Simulation summary

## fluorine-terminated m-ZrO₂(1̄11) with a F surface density of 18.0 nm⁻², ligand transfer F* + AlCl(CH3)2 → CH3* + AlFCl(CH3), which hands CH3 to a top Zr atom (originally bonded to 5 F and 3 O; already with 2 CH3 in place of as many F), 1.33 nm² surface cell
transition-state theory on r²SCAN+rVV10 results
remark: this method missed its lab check on barriers; a higher saddle may lie on the way; a surface atom is also pulled from its site; the barrier may be largely the molecule's release from another site; the products lie above the transition state; the starting surface has a lower form; the surface is metastable, as it has a lower form
log10 of the rate of passing over the activation barrier in s⁻¹ per available site, gas reactant at 1 Torr, 250 °C: -2.9
log10 of the rate of passing over the activation barrier in s⁻¹ per available site, gas reactant at 1 Torr, 350 °C: -2.5
log10 of the kinetic constant in s⁻¹ for the adsorbed molecule passing over the barrier at 150 °C: -6.4
log10 of the kinetic constant in s⁻¹ for the adsorbed molecule passing over the barrier at 250 °C: -2.9
log10 of the kinetic constant in s⁻¹ for the adsorbed molecule passing over the barrier at 350 °C: -0.4

## LiNbO3 [R3c], (10-11) surface, LiNbO3-type structure, 16.9 Å slab, with a stepped cut in a cell of 5.50 × 9.11 Å at 94°, on one of the slab's two faces, for the O atom 0.45 Å below the outermost atom
r2SCAN results
remark: may depend on the slab's thickness; the slab may have begun to change phase, so it may depend on the thickness
q_Bader: -1.13 e
shortest O-Nb interatomic distance: 1.772 Å

## TaSi₂ [#180], suspended (101̄0)-oriented film, 1.61 nm in thickness,, [0001] transport at 300 K, 23-atomic-layer slab with two Si-terminated surfaces, each cleaved 0.66 Å above the underlying Si layer
PBEsol + non-self-consistent spin-orbit coupling on rescaled r²SCAN geometries results
remark: not checked against measurements
ballistic conductance per unit width: 5.50 G₀/nm
ballistic Landauer conductance per cross-sectional area G/A: 0.265 ×10¹⁵ S/m²
specific ballistic conductance (G/A) divided by its bulk value: 0.787
σ/σ_bulk in the constant relaxation time approximation with τ = τ_bulk: 0.262

## antipolar orthorhombic (Pbca) HfO2 with Mg on 3.12% of the cation sites and compensating vacancies on 1.56% of the O sites, clamped to the polar phase's (001) plane at +2% biaxial strain, in its own lowest orientation, one quasi-random Hf31MgO63 cell
PBEsol results
remark: not checked against measurements
relative energy with respect to the ferroelectric Pca2_1 film: -23.8 meV per formula unit